- Cs2Rb3InI6 (cesium rubidium indium iodide) (C2/m): r²SCAN+rVV10 modulus of the indium nuclear quadrupole coupling e²Qq/h 11.0 MHz, position of the highest-frequency peak in the indium NQR spectrum 1.82 MHz
- Zr2NiAl8 intermetallic (P4/mmm): r2SCAN modulus of the nickel nuclear quadrupole coupling e²Qq/h 8.44 MHz, position of the highest-frequency peak in the nickel NQR spectrum 4.22 MHz
- KCu2MnCl6 (potassium copper manganese chloride) (C2/c): r²SCAN+U+rVV10 modulus of the copper nuclear quadrupole coupling e²Qq/h 31.2 MHz, position of the highest-frequency peak in the copper NQR spectrum 17.0 MHz, Vzz(Mn) -2.87 ×10²¹ V/m², electric field gradient asymmetry η at the manganese nucleus 0.19, modulus of the manganese nuclear quadrupole coupling e²Qq/h 22.9 MHz, position of the highest-frequency peak in the manganese NQR spectrum 6.82 MHz
- C2H2F3KO4S (P2_1/c): r²SCAN+rVV10 modulus of the sulfur nuclear quadrupole coupling e²Qq/h 10.6 MHz, position of the highest-frequency peak in the sulfur NQR spectrum 5.30 MHz
- AlCuO8P2Rb (P2_1/c): r²SCAN+U modulus of the copper nuclear quadrupole coupling e²Qq/h 94.7 MHz, position of the highest-frequency peak in the copper NQR spectrum 47.4 MHz, Vzz(Al) 0.42 ×10²¹ V/m², electric field gradient asymmetry η at the aluminum nucleus 0.60, modulus of the aluminum nuclear quadrupole coupling e²Qq/h 1.50 MHz, position of the highest-frequency peak in the aluminum NQR spectrum 0.424 MHz
- ordered Sr0.5Ca0.5 (P4/nmm): r2SCAN modulus of the calcium nuclear quadrupole coupling e²Qq/h 0.204 MHz, position of the highest-frequency peak in the calcium NQR spectrum 0.044 MHz
- KCu4S3 (potassium copper sulfide) (P4/mmm): r2SCAN modulus of the copper nuclear quadrupole coupling e²Qq/h 21.0 MHz, position of the highest-frequency peak in the copper NQR spectrum 10.6 MHz
- Cs2Sc2TiS6 (cesium scandium titanium sulfide) (C2/m): r²SCAN+rVV10 modulus of the scandium nuclear quadrupole coupling e²Qq/h 1.19 MHz, position of the highest-frequency peak in the scandium NQR spectrum 0.248 MHz, Vzz(Ti) -0.32 ×10²¹ V/m², electric field gradient asymmetry η at the titanium nucleus 0.43, modulus of the titanium nuclear quadrupole coupling e²Qq/h 1.90 MHz, position of the highest-frequency peak in the titanium NQR spectrum 0.399 MHz